DFT results

alpha-zirconium monosilicide (Pnma, #62), (010) in-plane biaxial strain of +0.75% / DFT (PBE) / longest distance from Si to its first shell of neighbours: 2.955 Å / strain normal to the (010) plane: -0.576 %